DFT results

| Crystal | Symmetry | Theory | Calculated E_gap [eV] |
|---|---|---|---|
| CuAgZnSiTe₄ | I4̄ | r2SCAN+D4+SOC | 0.29 |
| Mg₃CdZn₄S₈ | P3m1 | DD-r2SCANH | 3.64 |
| Ca₂Zr₃O₈ | C2/m | r2SCAN+D3(BJ)-ATM | 4.33 |
| ZnSiO₃ (zinc metasilicate) | R3c | r2SCAN | 4.58 |